Simulation summary

DFT (r2SCAN) gives Lu6WO12 in R-3 an energy offset between the first and second valence bands of 0.00 eV. DFT (r2SCAN) predicts that Au5InSi in P4/mmm has a R at λ = 450 nm of 60 %, a R at λ = 550 nm of 71 %, a R at λ = 633 nm of 75 % and a R at λ = 650 nm of 76 %. DFT (r2SCAN) gives Ca3N2 in P-3m1 an in-plane (ab) electron effective mass of 0.87 m_0 and an electron effective mass along c of 2.4 m_0. GW (G0W0 from r²SCAN) gives lunar caustic in R3c a calculated min. direct gap of 4.61 eV, a renormalisation factor Z at the valence-band maximum of 0.75, a quasiparticle renormalization factor Z at the CBM of 0.78, a calculated Eg (with SOC) of 4.35 eV and a calculated direct gap Eg,dir with spin-orbit coupling included of 4.53 eV. DFT (r2SCAN) predicts that CaCoNiAs2 in I-4m2 has a bandwidth of hyperbolic dispersion of 0.00 eV and an average interband ε₂ between 800 and 2500 nm of 27. hybrid DFT (HSE06) predicts that C8H10O4 in P-1 has a calculated electronic band gap of 3.30 eV. DFT (r2SCAN) predicts that TiNbCP in P63mc (remark: metallic, and in good metals electrons carry most of the heat) has a Pugh's ductility index (B/G) of 1.44, a longitudinal sound velocity vL of 8.44 km/s, a transverse sound velocity of 5.07 km/s, a Debye velocity of 5.61 km/s, a TD of 709 K and a minimum lattice thermal conductivity κ_min of 1.9 W/m·K. DFT (r2SCAN) gives Ba3Ag2Ge4 in C2/m a Ge 4p PDOS per atom integrated over occupied states of 3.4 and a barycentre of the filled part of the Ge 4p band referenced to the Fermi energy of -2.10 eV. DFT (r2SCAN) gives BaMoTeO5F2 in P21/c a ∂Eg/∂p of -57.2 meV/GPa, a calculated ∂Eg/∂(ln V) of 2.13 eV, a calculated derivative of the smallest direct gap with respect to ln V of 2.13 eV and an inverse volume compressibility of 37.3 GPa. DFT (r2SCAN) gives CaNi5Ga7 in Imm2 an average volume per atom of 13.9 Å³/atom. r²SCAN+rVV10 gives Y8CTe3S3 in R-3m a barycentre of the filled part of the Te 5p band referenced to the Fermi energy of -4.04 eV, a S 3p PDOS per atom integrated over occupied states of 4.6 and a barycentre of the filled part of the S 3p band referenced to the Fermi energy of -5.46 eV. DFT (r2SCAN) predicts that CsNaPtF6 in P312 has an in-plane (ab) electron effective mass of 16 m_0 and an electron effective mass along c of 18 m_0. DFT (r2SCAN) gives ordered Rb0.5K1.5MoO4 in P-3m1 an average volume per atom of 19.9 Å³/atom. hybrid DFT (HSE06) predicts that C9H14O5 in P21 has a calculated min. direct gap of 6.17 eV and a calculated Eg (with SOC) of 6.16 eV. DFT (r2SCAN) gives Y3ReB7 in Cmcm a stiffness matrix element C44 of 163 GPa, a stiffness matrix element C55 of 173 GPa and a stiffness matrix element C66 of 141 GPa. r²SCAN+U gives V2(HPO4)3(PO4) in P1 a V 3d PDOS per atom integrated over occupied states of 2.9, a barycentre of the filled part of the V 3d band referenced to the valence band edge Ev of -4.32 eV, a H 1s PDOS per atom integrated over occupied states of 0.4, a barycentre of the filled part of the H 1s band referenced to the valence band edge Ev of -8.58 eV, a P 3p PDOS per atom integrated over occupied states of 1.0 and a barycentre of the filled part of the P 3p band referenced to the valence band edge Ev of -6.00 eV.